| formula | space group | system | theory | result |
|---|---|---|---|---|
| Ba2CdTeO6 | Fm-3m | (110) surface, against: water | band alignment (HSE06, as a correction to r2SCAN+rVV10) | band-edge margin for hydrogen production at pH 7 with the HSE06 hybrid functional -0.10 eV; HSE06 driving force for water oxidation at pH 7 1.84 eV; lesser of the available HER and OER overpotentials in neutral water at the HSE06 level -0.10 eV |
| TiPtAu (001) surface | P4/nmm | - | r2SCAN meta-GGA | WF 4.93 eV |